Calculated properties

Calculations on CHCHCHCHCHCH* → 2 CHCHCH* on Cu(111) with rev-vdW-DF2 yield a stretched C–C distance of the dissociating bond in the transition state of 2.16 Å, an absolute value of the transition-state imaginary frequency, frozen slab of 171 cm^-1, a net charge on the adsorbate at the saddle point (Bader partitioning) of -1.34 e and a zero-point energy correction to the forward activation energy of -0.09 eV. Calculations on the mean spectrum of 8 random O atoms in a-InGaZnO (In:Ga:Zn = 3:1:1) (defect-free, quenched sample 2, 1 eV broadening, energy scale calibrated to ZnO's measured peak) with LAK with a full core hole on r²SCAN geometries (remark: not checked against measurements; a learned potential made the glass) yield an O K-edge σ_abs at peak 1 of 2 of 0.91 Mb and an O K-edge absorption cross section at the 2nd of 2 peaks of 0.65 Mb. With HSE06//r²SCAN+rVV10, we obtain for F-substituted rutile TiO₂(110) (initially bare, 5.2 O/nm² replaced, 2 F per O) (1.15 nm² cell) (remark: sensitive to the slab's thickness) a VBM of the upper half of the slab vs. vacuum of -10.03 eV and a lowest unoccupied state in the upper half of the slab, referenced to the vacuum level of -6.46 eV. Calculations on the reaction Rh(acac)3* → Rh(CH3C(O)CHC(CH2)O)(acac)2* + H* on Rh(111) precovered with 1.3 acac per nm² (1.57 nm² cell, acac: acetylacetonate) with harmonic transition-state theory on r²SCAN+rVV10//rev-vdW-DF2 (remark: the same calculation in rev-vdW-DF2 missed its lab check on clean surfaces' barriers; the slab's lower magnetic state isn't used; may be too fast, as any rise to the separated fragments isn't counted) yield a log10 of the forward rate constant in s⁻¹ at 200 °C of 10.8, a log10 of the forward rate constant in s⁻¹ at 300 °C of 11.2 and a log10 of the forward rate constant in s⁻¹ at 400 °C of 11.5. With RPBE on rescaled r²SCAN geometries, we obtain for a free-standing 0.55 nm diameter [100] nanowire of TiSi2 [Cmcm] (6 atoms per repeat, as Ti2Si4) a largest atomic moment, m_max of 0.32 μB, a minimum local magnetic moment (negative if antiparallel to the largest) of -0.01 μB and a summed site magnetic moments Σm_i per 6-atom cell of 0.52 μB. Calculations on tricarbonyl(trimethylenemethane)ruthenium adsorbed on a full inhibitor layer of butanal (bound by butanal + H* → C4H9O*; 3.0 per nm²) on hydroxylated (-111) surface of monoclinic ZrO₂, with 4.5 bridging OH groups per nm² (1.33 nm² cell) with rev-vdW-DF2//r²SCAN+rVV10 (remark: not checked against measurements) yield an E_ads of the molecule (negative = bound) of -0.47 eV. Calculations on Σ11 (113)[1-10] symmetric tilt grain boundary of CaF2-structured CoSi₂ with substitutional S on Co sites (2.13 solute atoms per nm²) with DFT-r2SCAN yield a shortest sulfur-silicon distance of 2.17 Å, a shortest sulfur-cobalt distance of 2.25 Å and a solute-induced expansion normal to the boundary (relative to the clean boundary) of 0.20 Å. Calculations on the (MeCp)Ir(CHD)/O₂/CH₃OH thermal ALD process for Ir on Ir(111) (doses: 10 Pa for 2 s then 100 Pa for 10 s then 100 Pa for 10 s, with 5 s purges, chd: 1,3-cyclohexadiene) with a mean-field microkinetic model on rev-vdW-DF2 (worse than guessing on published processes) (remark: this model missed its lab check; the model has no sink for the precursor's carbon, so any that stays limits growth; no sign that the precursor is stable; rests on which adsorbates are assumed to crowd each other; the precursor may go on decomposing, so the real window may end far lower; the film may be impure; near this end, the outcome rests on a by-product's vapour pressure, which is very unsure; near this end, etching may be this functional's error) yield an atomic layer deposition window, upper temperature (scanned 50–400 °C) of 325 °C. Calculations on the gas-phase reaction ZrBr4 + HF → ZrFBr3 + HBr with CCSD(T)//PBE0-D3(BJ) (remark: not checked against measurements) yield a reaction enthalpy at 298 K of -13.1 kJ mol⁻¹. With r²SCAN+rVV10, we obtain for a free-standing (-111) film of 5 cation layers cut from monoclinic (P21/c) HfO2 (2×1 cell, bare) (remark: not checked against measurements) a σ_surf along the 13.39 Å cell vector (tension-positive convention) of 3.96 N/m, a diagonal component of the surface stress tensor perpendicular to the 13.39 Å lattice vector (tension taken as positive) of 2.45 N/m and a magnitude of the shear component of the surface stress along the 13.39 Å axis of 0.09 N/m. Calculations on a wurtzite-type Al₀.₆₇Sc₀.₃₃N(0001) capacitor with N-terminated VN(111) electrodes at zero bias (8 cation planes thick, ordered alloy with zigzag chains of the rarer cation, rock-salt VN strained to fit the film, abrupt single-domain model) with spin-polarized r²SCAN+rVV10 on geometries relaxed without spin (remark: the same calculation in HSE06 missed its lab check; an electrode reconstructed; sensitive to spin) yield an electron Schottky barrier height with polarization pointing away from the interface of 2.31 eV, an electron Schottky barrier height with polarization pointing toward the interface of 2.33 eV, a φ_Bp at the interface where P points from the electrode into the film of 0.88 eV and an E_F − E_V at the interface that the polarisation points towards of 0.86 eV. With transition-state theory on HSE06-D3(BJ)//r²SCAN+rVV10, we obtain for the reaction N-H* + Ru(EtCp)2 → N-Ru(EtCp)* + EtCpH (Ru(EtCp)2 = bis(ethylcyclopentadienyl)ruthenium) at a full inhibitor layer of hexafluoroacetylacetone (enol) (bound by Hhfac + NH2* → C5HO2F6* + NH3; 1.7 per nm²), less one molecule per cell, on amorphous Si₃N₄ with 4.3×10¹⁴ cm⁻² NH₂ and 4.3×10¹⁴ cm⁻² NH (1.16 nm² cell, gas at 10 Pa) (remark: not checked against measurements; its edge-sharing tetrahedra may be unusually reactive; one patch of a glass that a learned potential made; the slab has a lower form; with estimated vibrations) a k_B T² d ln k/dT for the reaction from the adsorbed state at 250 °C of 2.69 eV, a log10 of the first-order rate constant for reaction of the adsorbed species, in s⁻¹, at 250 °C of -13.0, a log10 of the backward rate constant (s⁻¹) at 250 °C of 5.8, an Arrhenius-form activation energy for release of the gaseous product from the surface at 250 °C of 0.96 eV, a decadic logarithm of the rate constant for release of the gaseous product from the surface in s⁻¹ at 250 °C of 9.1 and a log10 of the reaction probability per surface collision at 250 °C of -20.1.